Simulation summary

GFN1-xTB (tight binding) gives TiS2 (titanium disulfide) [P-3m1, No. 164] (remark: doubtful: it relaxed to a cell whose proportions differ from the given one's by over 8%) a density of states within about 0.4 eV of the Fermi level of 0.587 states/eV per atom.

DFT (PBE) gives a freestanding sheet of Pb6SnGeI16 a formation energy of -0.80 eV per atom.